First-principles data

PET-OMAD-S (machine-learned potential) gives GaTeS (space group P2₁/c) a volume of 23.6 Å³/atom.